Computed values

| compound | system | theory | quadrupole coupling eQVzz/h of ²⁷Al [MHz] | net spin on the atom (in its Voronoi cell) [electrons] |
|---|---|---|---|---|
| 2H-AlN | nearest-neighbor Ga$_{\mathrm{Al}}$–Y$_{\mathrm{Al}}$ pair, charge +1, spin 1/2, about C1 symmetry, nucleus: Al with 4 N at 1.85 to 1.90 Å, 5.23 Å from the atom with the most spin | r²SCAN on HSE06 geometries | 2.37 | 0.000 |